{"compound": "O interstitial in amorphous In-Ga-O (In:Ga = 1:5)", "system": "average over sites", "method": "HISS + transition-state theory with r²SCAN prefactors", "remark": "a learned potential made the glass; not checked against measurements; it may sooner change its charge at most sites; a lower hop is often missed", "log10 of the lowest-barrier hop's rate per second (charge 0, the O-O bond passes to another pair of O, at 100 °C)": -10.3, "log10 of the lowest-barrier hop's rate per second (charge 0, the O-O bond passes to another pair of O, at 250 °C)": -3.5, "log10 of the lowest-barrier hop's rate per second (charge 0, the O-O bond passes to another pair of O, at 400 °C)": 0.2}